Computed values

Al4Ta in I4/m by LDA -> density of states within about 0.2 eV of the Fermi level 0.553 states/eV per atom